Simulation summary

Q: What does EAM (force field) give for Pt2Pd2CoNi3 (C2/m)?
A: The volume is 12.8 Å³ per atom.

Task: estimate the DFT (LDA) result for ZnSnSSe (P2/m).
Answer: volume 20.4 Å³ per atom

Q: What does DFT (LDA) give for RhTeS₂ (No. 12) (ε_biax = +2.4% in the (001) plane)?
A: The volume is 21.0 Å³ per atom.

Task: estimate the DFT-PBEsol result for LiScTe₂ (No. 164).
Answer: volume 24.7 Å³ per atom